First-principles data

WMoTe4 (space group Cm), at 3 GPa by PBE+D3(BJ) (remark: doubtful) -> static εr 20
CaVAsO6 (space group Cm, No. 8) by vdW-DF -> theoretical energy gap 2.2 eV